| crystal | symmetry | case | method | remark | result |
|---|---|---|---|---|---|
| HfZrSnSe6 | P3m1 | Bi substituting for Se (site 6 of 6), 1 in 24 | GGA-PBE | doubtful: the moment doesn't fit the electron count, so bands are partly filled on this k-mesh | total magnetic moment per cell 0.657 μB; maximum local spin moment 0.327 μB |
| β-Si$_{3}$N$_{4}$ | - | S$_{\mathrm{N}}$ defect (site 2 of 2), 1 in every 16 substituted | rSCAN | doubtful | total magnetic moment per cell 0.137 μB; maximum local spin moment 0.011 μB |
| cubic Ba$_{2}$AlTaO$_{6}$ | Fm$\bar{3}$m | neutral V$_{\mathrm{Ta}}$ defect, 40-atom host supercell | LAK | - | total magnetic moment per cell 5 μB; maximum local spin moment 0.475 μB |
| monoclinic YScN$_{2}$ | C2/m | C$_{\mathrm{N}}$ defect (next to 2 Sc and 4 Y), 25% C doping | GGA-PBE | doubtful | total magnetic moment per cell 0.138 μB; maximum local spin moment 0.060 μB |
| rhombohedral Cr$_{2}$S$_{3}$ | R$\bar{3}$ | Br$_{\mathrm{S}}$ defect, 1 in every 18 substituted | MS2 | - | total magnetic moment per cell 1 μB; maximum local spin moment 3.346 μB |
| monoclinic BaSrTi$_{2}$O$_{6}$ | Cm | neutral V$_{\mathrm{Ti}}$ defect (site 1 of 2), 30-atom host supercell | AM05 | - | total magnetic moment per cell 3.999 μB; maximum local spin moment 0.634 μB |
| monoclinic GeSi$_{2}$O$_{6}$ | C2 | Al$_{\mathrm{Si}}$ defect, 25% Al doping | AM05 | - | total magnetic moment per cell 1 μB; maximum local spin moment 0.219 μB |
| HfSi5N8 | I-4 | neutral N vacancy (next to 3 Si), 28-atom cell | revTPSS | - | total magnetic moment per cell 1.001 μB; maximum local spin moment 0.189 μB |
| monoclinic Ba$_{2}$H$_{6}$CoO$_{6}$ | P2$_{1}$/c | neutral V$_{\mathrm{H}}$ defect (site 1 of 3), 30-atom host supercell | r²SCAN | - | total magnetic moment per cell 5 μB; maximum local spin moment 2.541 μB |
| Si2N2O | Cmc21 | S substituting for N, 1 in 12 | GGA-PBEsol | - | total magnetic moment per cell 1 μB; maximum local spin moment 0.239 μB |
| monoclinic Ga$_{5}$Al$_{2}$As$_{7}$ | Cm | neutral V$_{\mathrm{Ga}}$ defect (site 4 of 5), 42-atom host supercell | GGA-PBEsol | - | total magnetic moment per cell 1 μB; maximum local spin moment 0.119 μB |
| WMoS2Se2 | P-6m2 | Sc substituting for Mo, 1 in 4 | LDA | doubtful: the moment doesn't fit the electron count, so bands are partly filled on this k-mesh | total magnetic moment per cell 0.630 μB; maximum local spin moment 0.088 μB |
| monoclinic K$_{6}$Si$_{2}$O$_{7}$ | P2$_{1}$/c | neutral V$_{\mathrm{K}}$ defect (site 1 of 3), 30-atom host supercell | GGA-PBEsol | - | total magnetic moment per cell 1 μB; maximum local spin moment 0.116 μB |
| Sc3AlN4 | R-3m | neutral Sc vacancy (site 1 of 2), 32-atom cell | GGA-PBEsol | doubtful: the moment doesn't fit the electron count, so bands are partly filled on this k-mesh | total magnetic moment per cell 0.503 μB; maximum local spin moment 0.048 μB |
| trigonal Ga$_{5}$AlP$_{6}$ | P3m1 | Cd$_{\mathrm{Al}}$ defect, 1 in every 4 substituted | r²SCAN | doubtful: the moment doesn't fit the electron count, so bands are partly filled on this k-mesh | total magnetic moment per cell 0.556 μB; maximum local spin moment 0.077 μB |
| tetragonal AlPO$_{4}$ | I$\bar{4}$ | Pb$_{\mathrm{Al}}$ defect, biaxial ε$_{∥}$ = -1% on (001), doping level 1/8 | LDA | - | total magnetic moment per cell 1 μB; maximum local spin moment 0.195 μB |
| monoclinic NaOH | P21/m | F substituting for O, 1 in 8 | LDA | doubtful | total magnetic moment per cell 0.125 μB; maximum local spin moment 0.008 μB |
| trigonal ordered Sc$_{0.5}$In$_{0.5}$N | P3m1 | Ge$_{\mathrm{In}}$ defect (site 1 of 3), 1 in every 9 substituted | GGA-PBEsol | doubtful | total magnetic moment per cell 0.155 μB; maximum local spin moment 0.015 μB |
| trigonal GaAl$_{2}$N$_{3}$ | P3m1 | neutral V$_{\mathrm{N}}$ defect (next to 1 Al and 3 Ga), 24-atom host supercell | r²SCAN | doubtful | total magnetic moment per cell 0.125 μB; maximum local spin moment 0.017 μB |
| half-Heusler ScNiSb | F-43m | Ag substituting for Ni, 12.5% Ag | LAK | doubtful | total magnetic moment per cell 0.242 μB; maximum local spin moment 0.022 μB |
| cubic Cs$_{2}$PtF$_{6}$ | Fm$\bar{3}$m | O$_{\mathrm{F}}$ defect, 4.17% O doping | WC | - | total magnetic moment per cell 1 μB; maximum local spin moment 0.506 μB |
| Mg2Hf3O8 | P63mc | In substituting for Mg (4-fold site), 1 in 4 | mBJ | doubtful | total magnetic moment per cell 1 μB; maximum local spin moment 0.484 μB |
| Al2PAs | P3m1 | neutral Al vacancy (next to 1 As and 3 P), 36-atom cell | GGA-PBE | doubtful | total magnetic moment per cell 1.072 μB |
| tetragonal LaAlO$_{3}$ | I4/mcm | Pb$_{\mathrm{Al}}$ defect, 1 in every 8 substituted | GGA-PBE | - | total magnetic moment per cell 0.996 μB; maximum local spin moment 0.285 μB |